Task: estimate the r²SCAN+rVV10 result for Mo6/Cu(111) (remark: this method missed its lab check; reactions weren't searched for, so a lower one may exist).
Answer: energy of a form that breaks surface bonds, relative to the lowest intact form -0.50 eV

Q: What does HISS give for a vacancy of Si next to interstitial O in diamond cubic Si (Fd-3m) (net spin 1 μB at charge +1 and 0 μB at charge 0) (remark: a lower electronic state was found; one vibration describes it poorly; such barriers missed their lab check, and real ones can be far lower)?
A: The classical capture barrier from the configuration-coordinate curves (hole capture at charge 0) is 0.05 eV.